When hexagonal Mo2PtSe4Te2 (space group No. 187) is calculated with HSE06+D3(BJ) (remark: doubtful: it includes the strain energy of another functional's geometry), the heat of formation is -0.45 eV per atom. When orthorhombic BrCl2INiRb2 (space group No. 38) is calculated with r²SCAN, the heat of formation is -1.46 eV per atom. We ran r²SCAN on monoclinic Al2As2In3N3 (space group No. 8) and found that its heat of formation is -0.41 eV per atom. We ran PBEsol+D3 on rhombohedral Hg2MgTe4Zn (space group No. 160) (R3m atomic arrangement with 10% mixed pairs) (remark: doubtful: it includes the strain energy of another functional's geometry) and found that its heat of formation is -0.27 eV per atom.